Calculated properties

DFT-r2SCAN predicts that the (131) surface of V3SiC [Cmcm] has a specific surface energy of 2.51 J/m². r²SCAN+rVV10 predicts that Sc₂Mg₂LiAsS₄ (201) [C2/m] has a specific surface energy of 0.72 J/m². DFT-r2SCAN gives Ta₄Sn₃O₁₃ (10-11) [R3m] a specific surface energy of 0.88 J/m². DFT-r2SCAN gives Tc₂ThSiC (112) [Cmcm] a specific surface energy of 1.82 J/m².